Simulation summary

Within ωB97M-V//PBE0-D3(BJ), gaseous Fe(Me-amd)2 (Me-amd: N,N'-dimethylacetamidinato) (remark: a ground state's spin is unsure) is found to have a ground-state 2S+1 of 5.

The reaction O-Si(SiCl3)Cl2* + H → O-Si(SiCl3)Cl* + HCl (ligand's removal by a hydrogen atom; following O-H* + Si2Cl6 → O-Si(SiCl3)Cl2* + HCl; the grafted Si is bonded to one O of the surface; SiCl3 = trichlorosilyl) on α-cristobalite SiO2(101) with 4.9 Q3 silanols (single Si-OH) per nm² (periodic surface cell, 1.63 nm²) was studied in transition-state theory on ωB97M-V//r²SCAN+rVV10 (remark: not checked against measurements), where its lg(r/s⁻¹) per free surface site, gas → TS, 1 Torr, 100 °C equals -6.4, its lg(r/s⁻¹) per free surface site, gas → TS, 1 Torr, 200 °C equals -3.9, its lg(r/s⁻¹) per free surface site, gas → TS, 1 Torr, 300 °C equals -2.2 and its lg(r/s⁻¹) per free surface site, gas → TS, 1 Torr, 400 °C equals -1.1.

Interstitial B in TiAl3 in I4/mmm (another low site, B next to 4 Al and 2 Ti, 1.91 Å from the nearest ideal Ti site) was studied in r2SCAN, where its q_Bader(B) equals -3.10 e and its Bader atomic volume of boron equals 18.8 Å³.

Within PBE0-D3(BJ)//ωB97X-D3(BJ), the gas-phase abstraction Co(tmeda)Cl2 + CH3 → Co(CH3N(CH3)CH2CHN(CH3)CH3)Cl2 + CH4 (tmeda: tetramethylethylenediamine) (remark: the same calculation in ωB97M-V missed its lab check on transition metals' reaction enthalpies; spin-contaminated) is found to have an enthalpy of reaction at 298 K of -53.9 kJ/mol.